optB86b-vdW run on AbC CbA-stacked HfSSe/HfSe₂ heterobilayer with HfSSe on top, ordered Se-Hf-S from the bottom, stacking order: bottom → top, anions: uppercase, in-plane lattices: strained to match (remark: not checked against measurements; sensitive to the choice of valence shells) finished: stacking energy ΔE_stack relative to the AbC AcB registry = 69.71 meV per unit cell, spacing of the atomic planes bounding the van der Waals gap = 3.634 angstrom
HSE06-D3(BJ) on r2SCAN+rVV10 geometries run on AbC CbA-stacked HfSSe/HfS₂ heterobilayer with HfSSe on top, ordered S-Hf-Se from the bottom, stacking order: bottom → top, anions: uppercase, in-plane lattices: strained to match (remark: not checked against measurements; sensitive to the layer spacing, which this method didn't relax) finished: stacking energy ΔE_stack relative to the AbC AcB registry = 97.41 meV per unit cell